crystal; space group; system; functional; √⟨u²⟩ per Cartesian direction for Mo at T = 298 K (machine-learned force field) [angstrom]
SrMo₂O₄; P2₁/m; element: Mo; PET-OMat, harmonic, on a structure that the potential relaxed and DFT didn't; 0.067